Calculated properties

[rigid-ion Morse (force field)] ordered Mg₀.₃₇₅Zn₀.₆₂₅O (space group P3m1, #156), +2% biaxial strain parallel to (112̄0): average volume per atom = 12.0 Å3/atom
[HSE06@PBE] ordered SrBr₀.₅I₁.₅ (space group P3m1, #156): theoretical E_g^dir = 4.909 eV